Computed values

formula & space group & system & method & remark & result \\
\hline
IrNi$_2$ intermetallic & I4/mmm & (001) facet, 15.4 Å thick & PET-OMAD-S (machine-learned potential) & - & specific surface energy 2.27 J m-2 \\
magnesium cadmium zinc sulfide (MgCdZn$_6$S$_8$) & P$\bar{4}$2m & - & HSE06 & - & calculated largest energy gap near the Fermi level 3.254 eV; calculated HOMO-LUMO energy gap ΔE$_{HL}$ 3.254 eV \\
titanium chromium telluride (TiCr$_3$Te$_8$) & R$\bar{3}$m & - & rev-vdW-DF2 & - & ΔE$_f$ -0.27 eV per atom \\
Sc3SiSe & P21/m & - & r2SCAN & - & volume per atom 22.0 Å³ per atom \\
Ag$_3$Cu$_2$ intermetallic & P4mm & - & rMS-RPBEl & - & density of electronic states g(E) within roughly 0.4 eV on either side of the Fermi level 0.284 states/eV per atom \\
barium molybdenum fluoride (BaMo$_2$F$_8$) & Immm & (010) facet, 4.2 Å thick & r2SCAN+D3(BJ) & not the ground state & max. atomic spin moment m$_s$ 1.947 Bohr magnetons \\
LaOH & F$\bar{4}$3m & (110) facet, 6.0 Å thick & r2SCAN+rVV10 & - & specific surface energy 1.00 J m-2 \\
CoPt$_2$Ni$_3$ intermetallic & P$\bar{3}$m1 & - & r2SCAN & - & density of electronic states g(E) within roughly 0.2 eV on either side of the Fermi level 1.071 states/eV per atom; spin polarisation of the electronic states near the Fermi level -70.30 %; max. atomic spin moment m$_s$ 2.081 Bohr magnetons \\